DFT results

| Compound | Symmetry | Theory | Result |
|---|---|---|---|
| F4 Na1 Zn1 | P21/c | DFT (r2SCAN) | per-atom electron population of the occupied Zn(3d) states 9.6; centroid of the occupied Zn 3d PDOS (E_VBM = 0) -4.43 eV; per-atom electron population of the occupied F(2p) states 5.7; centroid of the occupied F 2p PDOS (E_VBM = 0) -1.47 eV |
| Fe2TiSi | P4/mmm | DFT (r2SCAN) | per-atom electron population of the occupied Fe(3d) states 7.1; centroid of the occupied Fe 3d PDOS (E_F = 0) -2.43 eV; per-atom electron population of the occupied Ti(3d) states 3.0; centroid of the occupied Ti 3d PDOS (E_F = 0) -3.16 eV; per-atom electron population of the occupied Si(3p) states 3.0; centroid of the occupied Si 3p PDOS (E_F = 0) -5.01 eV |